{"compound": "Gd₄Po₃S₄", "space_group": "C2/m", "method": "HSE", "computed min. direct gap [eV]": 1.65, "computed electronic band gap E_g with SOC included [eV]": 1.38}
{"compound": "Sn₃Co₂Se₃", "space_group": "R3̄", "method": "r²SCAN", "in-plane (ab) hole effective mass [m0]": 0.26, "hole mass parallel to the c-axis [m0]": 0.23}
{"compound": "Mg2RuGa3", "space_group": "P63/mmc", "method": "r²SCAN", "reflectance at a wavelength of 450 nm [%]": 49, "reflectance at a wavelength of 550 nm [%]": 52, "reflectance at a wavelength of 633 nm [%]": 55, "reflectance at a wavelength of 650 nm [%]": 55}
{"compound": "BiPd2F11", "space_group": "I4/mcm", "method": "r²SCAN", "second-order elastic constant C11 [GPa]": 126, "second-order elastic constant C12 [GPa]": 81.9, "second-order elastic constant C13 [GPa]": 60.5, "second-order elastic constant C33 [GPa]": 117, "second-order elastic constant C44 [GPa]": 45.1, "second-order elastic constant C66 [GPa]": 58.1}
{"compound": "GaCuPd", "space_group": "C2/m", "method": "r²SCAN", "E_form [eV per atom]": -0.35}
{"compound": "Ru₂La₅Ge", "space_group": "I4/mcm", "method": "r²SCAN", "principal EFG component V_zz at the Ru site [×10²¹ V/m²]": -4.78, "η_Q(Ru)": 0.23, "Ru quadrupolar coupling constant C_Q (absolute value) [MHz]": 53.2, "highest Ru NQR frequency [MHz]": 15.8, "principal EFG component V_zz at the Ge site [×10²¹ V/m²]": -2.19, "η_Q(Ge)": 0.00}
{"compound": "Pd₂IrLa₈", "space_group": "C2/m", "method": "r²SCAN", "remark": "metallic, and in good metals electrons carry most of the heat", "bulk-to-shear modulus ratio": 1.93, "longitudinal sound velocity [km s⁻¹]": 2.72, "sound velocity v_T (shear mode) [km s⁻¹]": 1.50, "average sound velocity [km s⁻¹]": 1.67, "characteristic Debye temperature Θ [K]": 156, "minimum lattice thermal conductivity [W/(m K)]": 0.31}
{"compound": "Y2IrGa3", "space_group": "Cm", "method": "r²SCAN", "hyperbolic window width [eV]": 0.00, "mean imaginary dielectric constant ε₂ due to interband transitions at wavelengths of 800 to 2500 nm": 33}
{"compound": "SnSb₂Te₄", "space_group": "Cmcm", "method": "r2SCAN+rVV10", "reflectance at a wavelength of 450 nm [%]": 68, "reflectance at a wavelength of 550 nm [%]": 67, "reflectance at a wavelength of 633 nm [%]": 67, "reflectance at a wavelength of 650 nm [%]": 67}
{"compound": "Mg3Ag3Ga2", "space_group": "P-62m", "method": "r²SCAN", "imaginary part of the interband dielectric function at 0.5 eV": 67, "imaginary part of the interband dielectric function at 0.75 eV": 43, "imaginary part of the interband dielectric function at 1 eV": 30, "imaginary part of the interband dielectric function at 1.25 eV": 32, "imaginary part of the interband dielectric function at 1.5 eV": 42, "imaginary part of the interband dielectric function at 2 eV": 23}
{"compound": "V3Ni2Rh3", "space_group": "Pmmm", "method": "r²SCAN", "E_form [eV per atom]": -0.32}
{"compound": "SrPdPtGa5", "space_group": "Imm2", "method": "r²SCAN", "reflectance at a wavelength of 450 nm [%]": 61, "reflectance at a wavelength of 550 nm [%]": 66, "reflectance at a wavelength of 633 nm [%]": 67, "reflectance at a wavelength of 650 nm [%]": 69}
{"compound": "C₁₁H₁₄N₂O₄", "space_group": "P2₁", "method": "r2SCAN+rVV10", "average volume per atom [Å3/atom]": 8.6}
{"compound": "Cr₂YGdO₈", "space_group": "I4̄m2", "method": "r2SCAN+U", "principal EFG component V_zz at the Gd site [×10²¹ V/m²]": 2.38, "η_Q(Gd)": 0.00, "Gd quadrupolar coupling constant C_Q (absolute value) [MHz]": 73.2, "highest Gd NQR frequency [MHz]": 36.6, "principal EFG component V_zz at the Y site [×10²¹ V/m²]": 3.37, "η_Q(Y)": 0.00}
{"compound": "EuPtGa", "space_group": "Pnma", "method": "r²SCAN", "computed electronic band gap E_g with SOC included [eV]": 0.00}
{"compound": "AgTiSc", "space_group": "Cmcm", "method": "r²SCAN", "NN Sc–Ag separation [angstrom]": 2.90, "Ti–Ti nearest-neighbor distance [angstrom]": 2.93}